InAl$_{7}$N$_{8}$ (Cm, no. 8), Be$_\text{Al}$, an ordered alloy, on the 4b site with 4 N neighbours at a mean 1.89 Å
functional: DD-RSH-CAM
displacement of the Be atom from the lattice site (charge +1): 0.49 Å